First-principles data

* cuprous ferrite [P4₁2₁2]: HSE06 hybrid DFT calculated band gap 3.0 eV; vs experimental value: CuFeO2 (R-3m): band gap = 1.5 eV (p-type)